Simulation summary

compound & symmetry & functional & formation energy per atom [eV/atom] & measured \\
\hline
monoclinic AuLa2NaO6 & P21/c & r2SCAN & -2.23 & - \\
AuI & F-43m & r2SCAN+rVV10 & 0.16 & AuI (P42/ncm): formation enthalpy = 0.2 kcal/mol, or 0.0043 eV/atom (298 K) \\